r2SCAN run on LaHgO2Br (P21/m, monoclinic) finished: mean Bader basin volume (La) = 19.6 Å³, mean Bader basin volume (Hg) = 21.6 Å³, mean Bader basin volume (O) = 13.8 Å³, mean Bader basin volume (Br) = 33.6 Å³
r²SCAN+rVV10 run on 1T-TaS2 (P-3m1, trigonal) finished: resistivity times mean free path along worst axis = 82.0 ×10⁻¹⁶ Ω m²
r2SCAN run on Na4CrTi3S8 (R3m, rhombohedral) finished: site moments (Cr) = 2.72 μB, site moments (Ti) = -0.74 μB
r²SCAN+rVV10 shifted to the HSE06 gap run on Fr4PuO5 (I4, tetragonal) finished: onset of direct absorption at 1 per μm = 3.28 eV, calculated onset above band gap = 0.17 eV, onset of direct absorption at 10 per μm = 4.22 eV, direct absorption at 589 nm = 0.00 per μm, efficiency of an ideal solar cell 0.5 μm thick by direct absorption = 0.5 %